1. In2PSb in P-3m1, #164, neutral vacancy on the P sublattice (site 1 of 2), 36-atom cell: r²SCAN+SOC density of states within about 0.4 eV of the Fermi level 0.386 states/eV per atom
2. strontium copper phosphide SrCuP in P-6m2, #187, neutral interstitial He, 24-atom cell: HSE density of states within about 0.4 eV of the Fermi level 0.086 states/eV per atom
3. Sn2Si9C in P3m1, #156, Ga replacing Si (site 6 of 9), 1 in 27: MS-B86bl density of states within about 0.4 eV of the Fermi level 0.073 states/eV per atom
4. Al7P2AsSb4 in R3m: GGA-PBEsol calculated widest gap near the Fermi level 0.380 eV, calculated gap between filled and empty levels 0.380 eV